Within r²SCAN, AlSiSe3 (#162) is found to have a mean atomic volume of 23.9 Å³ per atom.
Within r2SCAN0, Sr23Ca8CuO32 (#47) (remark: the magnetic order is undecided) is found to have a largest site-resolved magnetic moment of 0.78 μB and a μ_0M_s of 0.01 T.
Within r²SCAN, Cu4Ag3 (#139) is found to have a theoretical density of 9.82 g/cm3, a ΔE vs. competing phases of 57 meV atom⁻¹, a cohesive energy of 3.40 eV/atom and a DOS at E_F of 0.29 per eV per atom.
GaTiTaO6 (#102) was studied in HSE, where its computed direct band gap equals 3.51 eV.
La2C2S (C2/c) was studied in r²SCAN, where its total magnetic moment per atom equals 0.00 Bohr magnetons per atom.
Sm3Au3Sb4 (#220) was studied in r2SCAN+rVV10, where its theoretical density equals 10.28 g/cm3 and its ΔE vs. competing phases equals -58 meV atom⁻¹.
Cu2CdSiSe4 (#31) was studied in r²SCAN, where its clamped-ion permittivity ε_∞ computed with the r2SCAN functional equals 8.13.
Within r²SCAN, the (10-10) surface of Hf9W4B (P63/mmc) (remark: on the second side of (10−10), with the saddle 3.37 eV below the gas) is found to have a r2SCAN activation energy for CO dissociation from the gas phase of 0.00 eV.
A neutral O vacancy in Ti4SnO10 (P-421m) (O-rich) was studied in r²SCAN, where its energy of formation equals 4.12 eV.
Within r²SCAN, Sm3Ir (#62) is found to have a formation enthalpy of -0.56 eV/atom.
a (101)-oriented LuMnRu surface (#74) was studied in RPBE (remark: on (101), C next to Lu, Mn and Ru, O to Lu and Mn), where its RPBE energy barrier for CO dissociation from the molecularly adsorbed state equals 0.79 eV and its E_ads(dissociated CO, adjacent fragments, RPBE) equals -2.86 eV.
Within PBE0, a neutral O vacancy in CoRh2O4 (Fd-3m) (O-rich) is found to have an energy of formation of 3.43 eV.
a (211)-oriented Sc2Zn2In surface (#127) was studied in r²SCAN, where its work function equals 3.98 eV.
Within GGA-PBEsol, NbPSe (#71) is found to have a formation enthalpy of -0.82 eV/atom.
Within r²SCAN, a (010)-oriented ScHf2Sb surface (#63) (remark: on (010), with the saddle 0.04 eV below the gas) is found to have a r2SCAN activation energy for H2O dissociation from the gas phase of 0.00 eV.
Pr7Ni3 (#186) was studied in BEEF-vdW, where its formation enthalpy equals -0.20 eV/atom.